DFT-LDA gives Co1 Mn1 Pd1 V1 (Pmmm) (on the lattice of VMnCoNi) an orbital moment m_orb of the most strongly magnetic element of 0.015 μ_B.